DFT results

Hg2CuTi-type Mn2CoGa, (110) facet, 8.0 Å film by HSE06 hybrid DFT → density of states within about 0.2 eV of the Fermi level 0.129 states/eV per atom, spin polarisation near the Fermi level 73.34 %, largest spin moment on one atom 3.958 μB
CaGa3Al (I4mm, #107), (100) facet, 8.6 Å film by r2SCAN meta-GGA (remark: doubtful) → density of states within about 0.2 eV of the Fermi level 0.373 states/eV per atom